We ran LDA on RuIrO4 [Cmmm] (remark: without LO-TO splitting) and found that its top optical phonon is 763 cm-1.
We ran PET-MAD-S 1.6 (machine-learned potential) on Sr2Ag2AsBi [P-6m2] (remark: without LO-TO splitting) and found that its top optical phonon is 166 cm-1.
When InAlN2 [P3m1] is calculated with PET-MAD-S 1.6 (machine-learned potential) (remark: without LO-TO splitting), the top optical phonon is 783 cm-1.
We ran PET-OMat-S (machine-learned potential) on MoTi2C2Si [P-6m2] (remark: without LO-TO splitting) and found that its top optical phonon is 659 cm-1.